| Formula | Symmetry | System | Theory | Result | experimental value |
|---|---|---|---|---|---|
| K7AsTe2 | C2/m | - | PBE | formation energy -0.72 eV/atom | - |
| GdPdAl2 | Cmcm | - | PBE | average volume per atom 19.5 Å³/atom | - |
| Li3Ni4O8 | C2/m | - | r²SCAN+U | average volume per atom 8.8 Å³/atom | - |
| γ-MoNi3 | - | - | r2SCAN | D_calc 9.79 g/cc; signed distance to the hull of all other phases (positive above) -15 meV per atom; energy of cohesion 4.95 eV/atom; DOS at the Fermi level 0.75 per eV per atom | - |
| CsCoO2 | P212121 | - | PBE+U | formation energy -1.37 eV/atom | - |
| BaBeAs2 | Imm2 | - | PBE | calculated E_g 0.20 eV | - |
| NiTiO(PO4) | C2/c | - | r²SCAN+U | average volume per atom 11.2 Å³/atom | - |
| vacancy-ordered double perovskite Rb2PdCl6 | Fm-3m | - | HSEsol | formation energy -1.31 eV/atom | - |
| Al2CrV2O11 | Cm | element: Li | the filling of voids (a learned potential's choice of filling) | lithium uptake in atoms per formula unit 1 | - |
| Zn2FeOCl5 | Pmm2 | - | r²SCAN+U+rVV10 | D_calc 3.15 g/cc; signed distance to the hull of all other phases (positive above) 28 meV per atom | - |
| Li5OI3 | P4/mmm | - | PBE | formation energy -1.40 eV/atom | - |
| dipotassium sodium aluminum hexafluoride | Fm-3m | start: r²SCAN | G0W0 from r²SCAN | smallest direct quasiparticle gap from G0W0 on top of r2SCAN 12.35 eV; r2SCAN-based G0W0 direct–fundamental gap difference 0.00 eV | - |
| Rb13Fe4O17 | P1 | - | r²SCAN+U | formation energy -1.45 eV/atom | - |
| inverse spinel diiron nickel tetraoxide | Imma | - | PBE | maximum atomic magnetic moment μ_max 3.53 μB; magnetic polarization J 0.32 T; abs(P(E_F)) 1 % | NiFe2O4 (inverse spinel, Fd-3m): ordered moment 4.73 μB (for Fe, octahedral B site, neutron diffraction); NiFe2O4 (trevorite, Fd-3m): saturation magnetisation 0.339 T |
| SmCu2O4 | I41/a | no spin | PBE | average volume per atom 11.7 Å³/atom | - |
| La2AlCrO6 | Fm-3m | - | r2SCAN | formation energy -3.38 eV/atom | - |